DFT results

r²SCAN+rVV10 gives NiS2 (nickel sulfide) (space group R-3m) a field gradient Vzz (Ni) of 1.07 ×10²¹ V/m², a field gradient's asymmetry (Ni) of 0.00, a quadrupole coupling size (Ni) of 4.18 MHz, a highest NQR line (Ni) of 2.09 MHz, a field gradient Vzz (S) of -1.06 ×10²¹ V/m² and a field gradient's asymmetry (S) of 0.00.
r²SCAN+rVV10 shifted to the HSE06 gap predicts that GdTeBr (space group Pmmn) has a refractive index at long wavelengths of 2.43, an electronic permittivity of 5.89, a refractive index at 589 nm of 2.71, a birefringence at long wavelengths of 0.328, a birefringence at 589 nm of 0.554 and an onset of direct absorption at 1 per μm of 2.44 eV.
hybrid DFT (HSE06) gives TlCrF3 (space group P4/mbm) a calculated band gap of 2.44 eV.
DFT (r2SCAN) gives LaNiAg2 (space group Cmcm) a states at the Fermi level per eV per atom of its element (La 5d) of 0.67, a states at the Fermi level per eV per atom of its element (La 4f) of 0.081, a states at the Fermi level per eV per atom of its element (Ni 3d) of 0.46 and a states at the Fermi level per eV per atom of its element (Ag 4d) of 0.043.
DFT (r2SCAN) gives the Sc-Ir-Ga compound Sc2Ir2Ga3 (space group C2/m) a field gradient Vzz (Sc) of -3.57 ×10²¹ V/m², a field gradient's asymmetry (Sc) of 0.37, a quadrupole coupling size (Sc) of 19.0 MHz and a highest NQR line (Sc) of 4.01 MHz.
DFT (r2SCAN) predicts that the Ca-Mg-Ga compound CaMg3Ga (space group P21/m) has a shear modulus of 26.0 GPa, a Young's modulus of 63.6 GPa, a Poisson ratio of 0.22, a density of 2.46 g/cm³, a hydrostatic bulk modulus of 37.8 GPa and a universal anisotropy index of 0.55.
DFT (r2SCAN) predicts that Y2Rh3Ir3B4 (yttrium rhodium iridium boride) (space group P2/m) has a volume of 13.2 Å³ per atom.
r²SCAN shifted to the HSE06 gap gives SnBe2GeAs4 (space group I-4) a calculated onset above band gap of 0.72 eV, an onset of direct absorption at 10 per μm of 2.51 eV, a direct absorption at 589 nm of 1.7 per μm and an efficiency of an ideal solar cell 0.5 μm thick by direct absorption of 14.5 %.
DFT (r2SCAN) predicts that Cu2TeSe (space group R3m) has an electrons per atom (filled shells, Se 4p) of 4.8 and a band centre from the Fermi level (filled shells, Se 4p) of -3.19 eV.
DFT (r2SCAN) gives the Ag-Zn-Al compound Ag6ZnAl (space group P4/mmm) a mean Bader charge (Ag) of -0.22 e, a mean Bader charge (Zn) of 0.32 e and a mean Bader charge (Al) of 1.01 e.
DFT (r2SCAN) gives the Ta-W-Pt compound Ta5W4Pt (space group P4/mmm) an electrons per atom (filled shells, Ta 5d) of 3.9, a band centre from the Fermi level (filled shells, Ta 5d) of -2.53 eV, an electrons per atom (filled shells, W 5d) of 5.0, a band centre from the Fermi level (filled shells, W 5d) of -2.23 eV, an electrons per atom (filled shells, Pt 5d) of 8.8 and a band centre from the Fermi level (filled shells, Pt 5d) of -4.57 eV.
DFT (r2SCAN) gives Pb2HgF6 (lead mercury fluoride) (space group Immm) a hole mass (along a) of 3.7 m_e, a hole mass (along b) of 7.2 m_e and a hole mass (along c) of 9.9 m_e.